{"compound": "RuLi₂Br₆", "space_group": "P3̄1m, No. 162", "system": "sheet, 1 layer thick", "method": "r²SCAN+D3(BJ)", "magnetic moment per atom [μB per atom]": 0.22}
{"compound": "Cu₄Co₃", "space_group": "R3m, No. 160", "method": "GGA-PBEsol", "magnetic moment per atom [μB per atom]": 0.67}
{"compound": "Ni₄Mo", "space_group": "C2/m, No. 12", "method": "r²SCAN+rVV10", "magnetic moment per atom [μB per atom]": 0.51}
{"compound": "Co₂NbMg", "space_group": "Fm3̄m, No. 225", "system": "(110) face, 10.6 Å thick", "method": "r²SCAN+rVV10", "magnetic moment per atom [μB per atom]": 0.36}
{"compound": "Co2Pt3", "space_group": "I4/mmm", "system": "(110) surface, 5.7 Å film", "method": "HSE", "magnetic moment per atom [μB per atom]": 1.17}
{"compound": "Fe₂P₂O₇", "system": "(010) film, approx. thickness 12 Å, Sn instead of the outermost Fe", "method": "r²SCAN", "magnetic moment per atom [μB per atom]": 0.48}
{"compound": "LaCo2P2", "space_group": "P4/nmm", "system": "(100) surface, 8.0 Å film", "method": "r²SCAN", "remark": "doubtful", "magnetic moment per atom [μB per atom]": 0.00}
{"compound": "NiFe₅", "space_group": "P1̄, No. 2", "method": "r²SCAN", "magnetic moment per atom [μB per atom]": 2.45}
{"compound": "CoIr₂", "system": "(110) film, approximately 9 Å thick, {100} in cubic notation", "method": "WC", "magnetic moment per atom [μB per atom]": 0.34}
{"compound": "Zn₅Pd₆Fe", "space_group": "C2/m, No. 12", "method": "PBEsol+SOC", "magnetic moment per atom [μB per atom]": 0.29}
{"compound": "Cu₂AgAlNi₁₂", "space_group": "P1̄, No. 2", "method": "HSE", "magnetic moment per atom [μB per atom]": 0.58}
{"compound": "Pt₃V", "space_group": "P6₃/mmc, No. 194", "method": "AM05", "magnetic moment per atom [μB per atom]": 0.13, "experiment": "Pt3V (Cu3Au type, Pm-3m): saturation moment per atom = 0.0253 μB (atomically ordered)"}